Computed values

Compound & Symmetry & System & Method & Remark & Density of states within about 0.2 eV of the Fermi level [states/eV per atom] \\
\hline
Si$_4$CSn$_3$ & Pm & under 1 GPa & r²SCAN & doubtful: the k-mesh, or the interpolation on it, may be too coarse & 0.184 \\
TaMoTe$_4$ & P-6m2 & (0001) in-plane biaxial strain of +1.2% & GGA-PBE & - & 0.527 \\